Sn4SiGeAs8 in No. 6
functional: GGA-PBE
volume: 30 Å^3/atom